Simulation summary

1. amorphous In-Ga oxide (In:Ga = 2:1), In atom (bonded to 7 O; to 6 O without the defect; 3.04 Å from the defect) at an O vacancy (charge +2; the missing O was bonded to 2 In and 1 Ga; nearest metals Ga at 2.0 Å, In at 2.3 Å, In at 2.5 Å, Ga at 2.7 Å and In at 3.0 Å): DFT (r2SCAN) (remark: not checked against measurements; a learned potential made the glass; without the cell's charged background, about 0.2 eV higher per unit of positive charge; with the core hole its sign may differ) In 1s XPS binding energy shift (initial-state approximation) referenced to the mean of all In sites in the defect-free film 0.64 eV, In 1s binding energy shift in the initial-state approximation, relative to the same atom without the defect 0.14 eV
2. a-InGaZnO (In:Ga:Zn = 2:1:3), In atom (bonded to 5 O; to 6 O without the defect; 2.36 Å from the defect) at an O vacancy (charge +2; the missing O was bonded to 1 In, 1 Ga and 2 Zn; nearest metals Zn at 2.1 Å, Zn at 2.3 Å, In at 2.4 Å, Ga at 2.4 Å and Zn at 3.3 Å): DFT (r2SCAN) (remark: not checked against measurements; a learned potential made the glass; without the cell's charged background, about 0.2 eV higher per unit of positive charge; with the core hole its sign may differ) In 1s XPS binding energy shift (initial-state approximation) referenced to the mean of all In sites in the defect-free film -0.16 eV, In 1s binding energy shift in the initial-state approximation, relative to the same atom without the defect 0.59 eV
3. amorphous In-Ga-Zn oxide (In:Ga:Zn = 4:2:3), In atom (bonded to 6 O; 3.46 Å from the defect) at an O vacancy holding one H (charge -1; as H on metal; the missing O was bonded to 1 In, 1 Ga and 2 Zn; nearest metals Zn at 1.6 Å, Ga at 1.7 Å, Zn at 2.0 Å, In at 2.6 Å and Zn at 3.2 Å): DFT (r2SCAN) (remark: not checked against measurements; a learned potential made the glass; it may ionize in a larger cell; metals trap two of the electrons, and in HSE06 such forms are almost never as stable as charge +1; without the cell's charged background, about 0.2 eV higher per unit of positive charge; with the core hole its sign may differ) In 1s XPS binding energy shift (initial-state approximation) referenced to the mean of all In sites in the defect-free film 0.05 eV, In 1s binding energy shift in the initial-state approximation, relative to the same atom without the defect 0.12 eV
4. a-InGaZnO (In:Ga:Zn = 3:1:1), In atom (bonded to 6 O; to 5 O without the defect; 3.07 Å from the defect) at an O vacancy holding one H (charge +1; as H on metal; the missing O was bonded to 4 In; nearest metals In at 2.1 Å, In at 2.3 Å, In at 2.3 Å, In at 2.5 Å and In at 3.1 Å): DFT (r2SCAN) (remark: not checked against measurements; a learned potential made the glass; without the cell's charged background, about 0.2 eV higher per unit of positive charge; with the core hole its sign may differ) In 1s XPS binding energy shift (initial-state approximation) referenced to the mean of all In sites in the defect-free film -0.78 eV, In 1s binding energy shift in the initial-state approximation, relative to the same atom without the defect -0.35 eV
5. amorphous In-Ga oxide (In:Ga = 1:5), In atom (neighbours O at 2.04, 2.09, 2.13, 2.13 and 2.39 Å; nearest metal Ga at 3.12 Å; 2.67 Å from the defect) at an O vacancy (charge +2; the missing O was bonded to 1 In and 2 Ga; nearest metals Ga at 2.5 Å, In at 2.7 Å, In at 3.4 Å, Ga at 3.6 Å and Ga at 3.7 Å): DFT (r2SCAN) (remark: not checked against measurements; a learned potential made the glass; includes a lasting rearrangement of the glass; without the cell's charged background, about 0.2 eV higher per unit of positive charge; with the core hole its sign may differ) In 1s XPS binding energy shift (initial-state approximation) referenced to the mean of all In sites in the defect-free film 0.47 eV, In 1s binding energy shift in the initial-state approximation, relative to the same atom without the defect 0.44 eV
6. a-InGaZnO (In:Ga:Zn = 4:1:1), In atom (bonded to 6 O; 2.66 Å from the defect) at an O vacancy holding one H (charge -1; as H on metal; the missing O was bonded to 4 In; nearest metals In at 1.6 Å, In at 2.0 Å, In at 2.3 Å, In at 2.7 Å and In at 3.8 Å): DFT (r2SCAN) (remark: not checked against measurements; a learned potential made the glass; it may ionize in a larger cell; metals trap two of the electrons, and in HSE06 such forms are almost never as stable as charge +1; without the cell's charged background, about 0.2 eV higher per unit of positive charge; with the core hole its sign may differ) In 1s XPS binding energy shift (initial-state approximation) referenced to the mean of all In sites in the defect-free film -0.13 eV, In 1s binding energy shift in the initial-state approximation, relative to the same atom without the defect -0.10 eV
7. a-InGaZnO (In:Ga:Zn = 1:1:2), In atom (bonded to 6 O; 3.61 Å from the defect) at an O vacancy holding one H (charge -1; as H on metal; the missing O was bonded to 1 In, 1 Ga and 2 Zn; nearest metals In at 1.6 Å, Ga at 1.6 Å, Zn at 2.5 Å, Ga at 2.9 Å and Zn at 2.9 Å): DFT (r2SCAN) (remark: not checked against measurements; a learned potential made the glass; metals trap two of the electrons, and in HSE06 such forms are almost never as stable as charge +1; without the cell's charged background, about 0.2 eV higher per unit of positive charge; with the core hole its sign may differ) In 1s XPS binding energy shift (initial-state approximation) referenced to the mean of all In sites in the defect-free film -0.21 eV, In 1s binding energy shift in the initial-state approximation, relative to the same atom without the defect 0.01 eV
8. amorphous In-Ga oxide (In:Ga = 3:1), In atom (bonded to 6 O; 3.34 Å from the defect) at interstitial H (charge -1; as a hydroxyl; nearest metals In at 2.5 Å, In at 2.6 Å, In at 2.8 Å, In at 3.0 Å and In at 3.3 Å): DFT (r2SCAN) (remark: not checked against measurements; a learned potential made the glass; it may ionize in a larger cell; metals trap two of the electrons, and in HSE06 such forms are almost never as stable as charge +1; without the cell's charged background, about 0.2 eV higher per unit of positive charge; with the core hole its sign may differ) In 1s XPS binding energy shift (initial-state approximation) referenced to the mean of all In sites in the defect-free film -0.40 eV, In 1s binding energy shift in the initial-state approximation, relative to the same atom without the defect 0.08 eV
9. amorphous In-Zn oxide (In:Zn = 2:1), In atom (bonded to 6 O; 3.90 Å from the defect) at an O vacancy holding one H (charge -1; as H on metal; the missing O was bonded to 2 In and 2 Zn; nearest metals Zn at 2.1 Å, Zn at 2.2 Å, In at 2.5 Å, In at 2.5 Å and In at 3.2 Å): DFT (r2SCAN) (remark: not checked against measurements; a learned potential made the glass; the structure isn't a minimum in HSE06; it may ionize in a larger cell; metals trap two of the electrons, and in HSE06 such forms are almost never as stable as charge +1; includes a lasting rearrangement of the glass; without the cell's charged background, about 0.2 eV higher per unit of positive charge; with the core hole its sign may differ) In 1s XPS binding energy shift (initial-state approximation) referenced to the mean of all In sites in the defect-free film -0.26 eV, In 1s binding energy shift in the initial-state approximation, relative to the same atom without the defect 0.12 eV
10. amorphous In-Zn oxide (In:Zn = 1:2), In atom (bonded to 5 O; 3.53 Å from the defect) at an O vacancy holding one H (charge +1; as H on metal; the missing O was bonded to 1 In and 3 Zn; nearest metals Zn at 1.9 Å, Zn at 2.0 Å, In at 2.3 Å, Zn at 2.6 Å and Zn at 3.4 Å): DFT (r2SCAN) (remark: not checked against measurements; a learned potential made the glass; without the cell's charged background, about 0.2 eV higher per unit of positive charge; with the core hole its sign may differ) In 1s XPS binding energy shift (initial-state approximation) referenced to the mean of all In sites in the defect-free film 0.19 eV, In 1s binding energy shift in the initial-state approximation, relative to the same atom without the defect 0.11 eV
11. a-InGaZnO (In:Ga:Zn = 10:1:1), In atom (bonded to 6 O; to 5 O without the defect; 2.63 Å from the defect) at interstitial H (charge -1; as a hydroxyl; nearest metals In at 2.5 Å, In at 2.6 Å, In at 2.7 Å, In at 2.7 Å and In at 3.0 Å): DFT (r2SCAN) (remark: not checked against measurements; a learned potential made the glass; it may ionize in a larger cell; metals trap two of the electrons, and in HSE06 such forms are almost never as stable as charge +1; includes a lasting rearrangement of the glass; without the cell's charged background, about 0.2 eV higher per unit of positive charge; with the core hole its sign may differ) In 1s XPS binding energy shift (initial-state approximation) referenced to the mean of all In sites in the defect-free film 0.43 eV, In 1s binding energy shift in the initial-state approximation, relative to the same atom without the defect -0.40 eV
12. amorphous In2O3, In atom (neighbours O at 2.06, 2.14, 2.16 and 2.18 Å; H at 1.88 Å; nearest metal In at 3.21 Å; 1.88 Å from the defect) at an O vacancy holding one H (charge +1; as H on metal; the missing O was bonded to 4 In; nearest metals In at 1.9 Å, In at 2.2 Å, In at 2.2 Å, In at 2.7 Å and In at 3.4 Å): DFT (r2SCAN) (remark: not checked against measurements; a learned potential made the glass; without the cell's charged background, about 0.2 eV higher per unit of positive charge; with the core hole its sign may differ) In 1s XPS binding energy shift (initial-state approximation) referenced to the mean of all In sites in the defect-free film 0.47 eV, In 1s binding energy shift in the initial-state approximation, relative to the same atom without the defect 0.27 eV